Calculated properties

[r2SCAN+rVV10] 1,3-dimethylimidazol-2-ylidene adsorbed on bare Co(0001), coverage 1.19 × 10¹⁴ cm⁻², molecular state: energy cost of deforming the surface to its adsorbed geometry = 0.30 eV, E_def(adsorbate) = 0.14 eV, interaction energy of the strained adsorbate and surface in the distortion/interaction analysis = -2.57 eV, ΔEc,nl on adsorption (nonlocal dispersion term) = -0.53 eV
[TASK] oxygen vacancy (V_O) in the vicinity of the Al2O3/GaN(0001) interface, a-Al2O3/GaN(0001) Ga-face, interface 1, 3.1 Å into the a-Al2O3, site bonded to 3 Al (remark: one site in one model; not converged with the cell's size; a lower structure may be missing; the same calculation in HSE06 missed its lab check): disproportionation energy U_eff for 2 D^q → D^(q+1) + D^(q−1), q = +1 = -0.62 eV
[rev-vdW-DF2//r2SCAN+rVV10] Cu2O(100) with 5.6 bridging OH per 100 Å² (model for the native oxide on copper), reaction C3H9OSi* + H2O → C3H10OSi + OH* at a full inhibitor layer of (dimethylamino)trimethylsilane (bound by SiMe3(NMe2) + H* → SiC3H9* + C2H7N; 2.8 per nm²), slab cell with a surface area of 1.43 nm² (remark: r2SCAN+rVV10 missed its lab check on layers' densities and losses): overall reaction energy, separated reactants to separated products = 0.22 eV
[rev-vdW-DF2] the reaction Ni(acac)2* → Ni(acac)* + acac* on Al/Ni-terminated NiAl(110) precovered with 2.4 CH3 per nm², 1.64 nm² cell, acac: acetylacetonate (remark: this method missed its lab check on clean surfaces' barriers; only an estimate, as no saddle converged; the clean surface's value is doubtful; it binds differently on the clean surface): difference in gas-referenced transition-state energy between the covered and clean surfaces (covered − clean) = 0.22 eV
[rev-vdW-DF2 on r2SCAN+rVV10 geometries] organosilicate glass (SiCOH) with one methyl group to three Si (modelled as Si30C10O55H30), one HF molecule, at one cell's bottleneck, centred 1.54 Å from the nearest atom of the undisturbed glass, closest contact H to O 2.21 Å (remark: not checked against measurements; the glass is a bond-switching model): permeation activation energy EP (maximum along the most favorable pathway through the glass, measured from the free gas) = 0.02 eV, activation energy for diffusion, from the most stable site to the top of the easiest path through the glass = 0.45 eV
[r2SCAN+rVV10//rev-vdW-DF2] AlH3F(a) + RuOF3(a) → RuHOF3(a) + AlH2F(a) on a Ru(0001) surface (remark: the same calculation in rev-vdW-DF2 missed its lab check; the path may rise further; only an estimate, as no saddle converged): activation barrier with respect to the separately adsorbed reactants = 1.02 eV
[r2SCAN] O vacancy in a stack of monoclinic HfO2(001) sandwiched between TiN(111) electrodes, in m-HfO2, 4.7 Å from the outermost atomic plane of the electrode at interface 2, coordinated by 3 Hf, 6.3×10¹³ cm⁻² (remark: one site in one model; not checked against measurements): E^f at EF of the metal electrode, vs. O2 molecules = 6.54 eV, ΔE_scav for this O taking an inner N site of the electrode, with the N displaced towards or into the interface, negative if favorable = 6.46 eV, reaction energy for O scavenging from this site by an existing N vacancy in the electrode (negative = exothermic) = 1.70 eV, segregation energy of this site's O to the nearer interface (negative = segregation favored) = 0.84 eV
[r2SCAN] amorphous In-Ga-Zn oxide (In:Ga:Zn = 1:1:4), Zn atom (bonded to 4 O; 3.89 Å from the defect) at an O vacancy holding one H (charge +1; as H on metal; the missing O was bonded to 1 In and 2 Zn; nearest metals Zn at 1.8 Å, In at 2.0 Å, Zn at 3.0 Å, Zn at 3.1 Å and Ga at 3.1 Å) (remark: not checked against measurements; a learned potential made the glass; without the cell's charged background, about 0.2 eV higher per unit of positive charge; with the core hole its sign may differ): initial-state Zn 1s binding energy relative to the average for zinc in the defect-free film = 0.39 eV, defect-induced initial-state shift in the Zn 1s binding energy of the same atom = 0.09 eV
[harmonic transition-state theory on RPBE//rev-vdW-DF2] the reaction ZrCl4* + Si* → ZrCl3* + SiCl* on Si-terminated ZrSi2(021) (axes c < a < b): log10 of the forward rate constant in site⁻¹ s⁻¹ at 200 °C and unit coverages = 6.5, log10 of the forward rate constant in site⁻¹ s⁻¹ at 300 °C and unit coverages = 7.6, log10 of the forward rate constant in site⁻¹ s⁻¹ at 400 °C and unit coverages = 8.3, base-10 logarithm of the per-site reverse rate constant in s⁻¹ at 300 °C and unit coverages = 1.7
[HSE06-D3(BJ)//r2SCAN+rVV10] dried a-SiO2 substrate with strained Si exposed at the surface and free OH at 1.4 groups/nm², reaction Si3H8 → SiH2(SiH3)* + SiH3* (opening one of the surface's Si-O bonds), slab cell with a surface area of 1.45 nm² (remark: not checked against measurements; one patch of a glass that a learned potential made; the slab has a lower form): reaction energy before product desorption, relative to the separated reactants = -1.42 eV
[ωB97M-V//ωB97X-D3(BJ)] the gas-phase reaction HfCp2Cl2 + cyclo[NHSiH2NHSiH2] → Hf(cyclo[NSiH2NHSiH2])CpCl2 + CpH, second reactant: a molecular model of a silazane ring of two Si; surface modeled: silicon nitride (remark: not checked against measurements; a structure keeps a stray imaginary mode): Δ‡H at 298 K (singlet PES, referenced to separated reactants) = 117.7 kJ mol⁻¹
[LDA on r2SCAN+rVV10 geometries] a shorted capacitor of wurtzite GaN (0001) between Pt(111) electrodes, 8 cation planes thick, fcc Pt strained to fit the film, abrupt single-domain model (remark: the same calculation in r2SCAN+rVV10 missed its lab check; includes any change in the interface's bonding): change in the interfacial barrier EC − EF on ferroelectric switching (P away from minus toward the electrode) = -0.06 eV
[r2SCAN] amorphous In-Zn oxide (In:Zn = 1:2), O atom (bonded to 2 In and 2 Zn; 3.01 Å from the defect) at an O vacancy holding two H (charge +2; as one H on metal and a hydroxyl; the missing O was bonded to 2 In and 2 Zn; nearest metals Zn at 1.9 Å, In at 2.0 Å, In at 2.3 Å, Zn at 3.0 Å and Zn at 3.5 Å) (remark: not checked against measurements; a learned potential made the glass; without the cell's charged background, about 0.2 eV higher per unit of positive charge; with the core hole its sign may differ): initial-state O 1s binding energy relative to the average for oxygen in the defect-free film = -0.19 eV, defect-induced initial-state shift in the O 1s binding energy of the same atom = 0.04 eV
[LAK on r2SCAN geometries] amorphous InGaZnO4 with a low mass density of 5.53 g cm⁻³, O atom (of a hydroxyl; neighbours Ga at 1.94 Å (which has 5 O), In at 2.22 Å (6 O), In at 2.53 Å (6 O); H at 0.999 Å; 1.0 Å from the defect) at interstitial H (charge -1; as a hydroxyl; nearest metals In at 2.5 Å, Ga at 2.6 Å, In at 2.8 Å, In at 2.8 Å and Zn at 2.9 Å) (remark: such values missed their lab check; a learned potential made the glass; it may ionize in a larger cell; metals trap two of the electrons, and in HSE06 such forms are almost never as stable as charge +1): ¹⁷O NMR quadrupolar coupling parameter C_Q = -5.00 MHz, quadrupolar asymmetry = 0.43
[r2SCAN+rVV10] centrosymmetric orthorhombic Hf0.5Zr0.5O2 (Pbcn), in-plane cell vectors of the polar phase's (001) plane scaled by -1% biaxial strain, own orientation of lowest energy, one special quasi-random Hf16Zr16O64 cell (remark: not checked against measurements): relative energy (polar Pca2_1 film = 0) = 79.3 meV per formula unit
[dielectric-dependent range-separated hybrid r2SCAN] vanadium on W's site in free-standing monolayer WSSe (Janus 2H) (remark: depends on the cell's size; such values missed their lab check): (1+/0) charge transition level above the VBM = 0.17 eV, (1+/0) charge transition level below the CBM = 2.59 eV, ε(+1/0) − E_vac = -5.94 eV
[HSE06 + Boltzmann transport with a constant mean free path] platinum cobaltate (R-3m), r2SCAN-relaxed structure (remark: the same calculation in r2SCAN missed its lab check; the mean Hall coefficient's sign depends on the scattering that is assumed; may not be converged; so anisotropic that a polycrystal's value can lie far from the mean; numerically unsure, as it hardly conducts in one direction): 295 K ordinary Hall coeff. (low field, B along a, − for electrons, + for holes) = -2.20 ×10⁻¹⁰ m³/C, normal Hall coefficient at 295 K in a weak magnetic field parallel to c (negative for n-type conduction) = -2.29 ×10⁻¹⁰ m³/C, ordinary Hall effect (OHE) coefficient averaged over orientations at 295 K (weak field, negative for electrons) = -2.23 ×10⁻¹⁰ m³/C
[r2SCAN+rVV10] amorphous Si3N4 with 4.3 NH2 and 4.3 NH per nm², reaction RuO4 → RuO4* (in which the surface's Si-N bond parts) at a full inhibitor layer of trichloro(propyl)silane (bound by Si(nPr)Cl3 + H* → SiC3H7Cl2* + HCl; 2.6 per nm²), less one molecule per cell,, 1.16 nm² cell (remark: not checked against measurements; a structure isn't fully relaxed; from a constrained structure, not a true saddle; its edge-sharing tetrahedra may be unusually reactive; its electronic state is in doubt; one patch of a glass that a learned potential made; the slab has a lower form): ETS − E(separated reactants) = 2.93 eV, transition-state energy relative to the adsorbed state = 3.54 eV, change in transition-state energy due to the inhibitor (inhibited − uninhibited, most favorable site on each) = 2.53 eV
[r2SCAN ΔSCF on r2SCAN+rVV10 geometries] bare Ir(111), Cl atom (bonded to Hf) of intact adsorbed HfCl4, coverage 0.98 per nm² (remark: its lab check passed, but had no case like this; a charge-transfer final state, so the main line may lie higher): EB(Cl 2p3/2) (EF = 0, calibrated to one experimental line) = 198.17 eV
[r2SCAN molecular dynamics] bare Si0.5Ge0.5(100), with buckled dimers (p(2×2)), recoil ejection of Si from the surface, kick 25° from the outward normal at a random open azimuth to the Si atom, which has 3 Si-Ge bonds to the surface and lies 0.88 Å below the highest atom, 1.22 nm² cell at 0 K, one trajectory after a recoil of 6.818 eV: maximum restoring force on the Si atom = 2.37 eV/Å, upward displacement of the Si atom at maximum force = 1.96 Å, ejection angle from the surface normal as the Si clears the surface = 48 degrees, tangential kinetic energy of the silicon atom as it breaks free of the surface = 0.42 eV, kinetic energy of the substrate when Si clears the surface = 0.37 eV, maximum slab-atom displacement d_max as the Si clears the surface = 0.51 Å
[r2SCAN+rVV10//rev-vdW-DF2] RuCp2 adsorbed on Al-terminated RuAl(100) (remark: the same calculation in rev-vdW-DF2 missed its lab check on binding energies): harmonic Gibbs free energy of adsorption at 10 Pa and 200 °C = 0.59 eV, harmonic Gibbs free energy of adsorption at 10 Pa and 300 °C = 0.83 eV, harmonic Gibbs free energy of adsorption at 10 Pa and 400 °C = 1.06 eV
[r2SCAN] Cu3Au (Pm-3m), glide on (001) with slip vector 1/2[110], glide plane in the 1.87 Å interlayer gap (remark: not checked against measurements): unstable SFE with out-of-plane relaxation only = 691 mJ/m², fractional slip displacement at the energy maximum, relaxed only along the plane normal = 0.5, maximum restoring stress, relaxation along the plane normal only = 8.96 GPa, GSFE at full slip (normal relaxation only) = 34.5 mJ/m²
[ωB97M-V//ωB97X-D3(BJ)] gaseous TaCl3(NEtMe), name: trichloro(ethylmethylamido)tantalum (remark: not checked against measurements): vertical ionization energy = 6.97 eV, first adiabatic ionization energy = 6.44 eV, vertical electron affinity = 0.65 eV
[r2SCAN + harmonic transition-state theory] O vacancy in the interfacial region between an amorphous Al2O3 film and the ZnO(11-20) substrate, 2.1 Å into the amorphous Al2O3 from interface 1, total charge +1, reaction: H in the O vacancy → the vacancy + H on a nearby anion (remark: one path at one site in one model; only H's modes are counted; no tunnelling; not checked against measurements): forward H/D kinetic isotope effect at 125 °C = 2.0, forward H/D kinetic isotope effect at 400 °C = 1.6
[DD-PBE0 on HSE06 geometries] diamond cubic silicon, Fe on a lattice site (Fe_Si), charge +1, spin 3/2, about Cs symmetry, nucleus: Si with 4 Si at 2.36 to 2.38 Å, 3.8 Å from the atom with the most spin, mean of 2 alike (remark: not fully relaxed; may be spin-contaminated; not a gapped ground state in this method; sensitive to the k-mesh): site spin magnetisation (Voronoi-cell integration) = -0.001 electrons
[r2SCAN] ZB gallium arsenide, substitutional Re on the Ga site (Re_Ga): r_min(Re–As), charge state q = +1 = 2.42 Å, Re displacement from the ideal lattice site, charge state +1 = 0.05 Å, r_min(Re–As), charge state q = 0 = 2.40 Å, Re displacement from the ideal lattice site, charge state 0 = 0.03 Å
[DD-RSH-CAM] rutile GeO2 (P42/mnm), interstitial Ta (remark: this charge state isn't settled): r_min(Ta–O), charge state q = +5 = 1.83 Å, r_min(Ta–O), charge state q = +3 = 1.86 Å, r_min(Ta–O), charge state q = +1 = 1.87 Å
[PBE0-D3(BJ)/SMD//B3LYP-D4] Si–O bond-breaking reaction with two HF in aqueous etching of SiO2, modeled by the Si(OH)F2-OSiH3 cluster, 3 more waters included explicitly, 1 mol dm⁻³ etchant with its components already associated, proceeds associatively (remark: this method missed its lab check): ΔG‡(25 °C, largest rise from reactants or any earlier minimum) = 39.9 kJ mol⁻¹, common logarithm of the transition-state theory (TST) rate per bond per second with 1 molar pre-associated etchant at 25 °C = 5.8
[scalar-relativistic r2SCAN] an isolated pair of neutral Na and Br atoms, lowest electronic state found, the interaction energy over the bare nuclei's repulsion (remark: not checked against measurements): Coulomb screening function at an internuclear distance of 1.8 Å = 2.8e-05, Coulomb screening function at an internuclear distance of 2 Å = -0.000843
[LAK on r2SCAN geometries] non-crystalline In–Ga–Zn oxide with [In]:[Ga]:[Zn] = 3:1:1, O atom (bonded to 1 In and 3 Zn; 3.70 Å from the defect) at an O vacancy holding two H (charge 0; as two H on metals; the missing O was bonded to 2 In and 2 Zn; nearest metals Zn at 1.9 Å, In at 2.2 Å, Zn at 2.5 Å, In at 2.5 Å and Zn at 3.0 Å) (remark: such values missed their lab check; a learned potential made the glass): ¹⁷O NMR quadrupolar coupling parameter C_Q = 1.14 MHz
[r2SCAN] non-crystalline In-Ga oxide of metal composition In:Ga = 3:1, O atom (bonded to 3 In; 3.14 Å from the defect) at an O vacancy holding two H (charge +2; as one H on metal and a hydroxyl; the missing O was bonded to 1 In and 2 Ga; nearest metals Ga at 1.7 Å, Ga at 2.2 Å, In at 2.4 Å, In at 3.2 Å and Ga at 3.4 Å) (remark: such values missed their lab check; a learned potential made the glass; includes a lasting rearrangement of the glass): ¹⁷O NMR quadrupolar coupling parameter C_Q = 6.12 MHz, quadrupolar asymmetry = 0.36
[r2SCAN+rVV10] a bilayer of WSSe (S-W-Se from the bottom) on MoSe2 with its upper layer shifted 5/12 of the cell's long diagonal from AbA AbA stacking, sites lettered from the bottom, anions in capitals, strained to a common lattice, AbA BcB is at 1/3 (remark: not checked against measurements): energy relative to AbA BcB stacking = 9.42 meV per unit cell, interlayer distance between facing atomic planes = 3.227 Å, potential step ΔV (upper minus lower vacuum) = 630.7 mV